Calculations on Pb1 Te4 Zn3 (R3m) with PET-OMAD-S (machine-learned potential) (remark: without LO-TO splitting) yield a highest Γ-point phonon frequency of 186 cm-1.
Calculations on Al1 Fe2 Ga1 H12 K2 (C2) (biaxial ε<sub>∥</sub> = -1.5%, (001) plane) with r²SCAN yield a lattice constant a of 12.29 angstrom, a lattice parameter b of 7.328 angstrom, a c of 4.314 angstrom, a ρ<sub>calc</sub> of 2.705 g/cc, a mean nearest-neighbour distance of 1.694 angstrom and a shortest Al nearest-neighbour distance of 1.776 angstrom.
Calculations on Mo3Se4Te2 (P3m1) (at 2 GPa) with HSE06+D3 yield a calculated electronic band gap of 0.90 eV.
Calculations on CoNiSi (P63/mmc) with GGA-PBEsol yield a volume of 10.5 Å^3/atom.